Calculated properties

When rhombohedral InAl4P4As (R3m) is calculated with HLE16 (remark: doubtful), the average electron effective mass is 0.49 mₑ.

We ran WC on the (100) facet of monoclinic titanium indium nitride (Ti3InN) (C2/m) (8.9 Å thin film) and found that its workfunction is 3.64 eV.

When Ca2Rh3AlSi4 (P-4m2) is calculated with PBEsol+DMFT, the largest long-lived d-shell local moment in the paramagnetic state is 0.060 μB and the max. d-shell μ_inst is 1.153 μB.

We ran WC on Sr2Pt3AgSn4 (P-4m2) and found that its average DOS within approximately ±0.4 eV of the Fermi level is 0.462 states/eV per atom.

We ran HISS on the (100) facet of monoclinic Ag8Sn3 intermetallic (C2/m) (4.5 Å thin film) and found that its workfunction is 4.27 eV.

When the (100) facet of tetragonal YIn6 intermetallic (P4/nbm) (9.8 Å thin film) is calculated with LDA (remark: doubtful: it includes the strain energy of another functional's geometry), the surface energy γ is 0.82 J/m2.

We ran PBEsol on a neutral missing zirconium atom (11-fold site) in rhombohedral Zr2Ni3Sn2 intermetallic (R3m) (28-atom cell, chemical potentials of the pure elements) and found that its formation enthalpy is 2.83 eV.

We ran PBEsol on the (100) facet of tetragonal BaPtGa intermetallic (P4/nmm) (9.3 Å thin film) and found that its average DOS within approximately ±0.2 eV of the Fermi level is 0.671 states/eV per atom.

When a bismuth-for-molybdenum substitution in hexagonal molybdenum rhenium tin sulfide (MoReSn2S8) (P-6m2) (site fraction 1/4) is calculated with r²SCAN+D3(BJ) (remark: doubtful: the cells may differ in a second way, such as a distortion that only some of them made, so their differences needn't come from the stated change), the cell parameter a is 3.445 Å and the unit-cell parameter c is 24.05 Å.

When the (11-20) facet of rhombohedral silver manganese selenide (AgMnSe2) (R3m) (7.3 Å thin film) is calculated with HISS (remark: not the ground state), the calculated band-gap energy is 0.24 eV.

We ran PBEsol on trigonal strontium iridium rhodium oxide (SrIrRhO6) (P312) and found that its average DOS within approximately ±0.4 eV of the Fermi level is 0.654 states/eV per atom, its degree of spin polarisation around EF is 10.69 %, its maximum site-projected spin moment is 0.540 μB and its mixing enthalpy with respect to P-31m SrIr2O6 and P-31m SrRh2O6 is -24.91 meV/atom.

We ran PBEsol on an indium-for-germanium substitution in tetragonal Ni9Ge2As (P4/mmm) (site fraction 1/8) and found that its energy of substitution is 0.96 eV.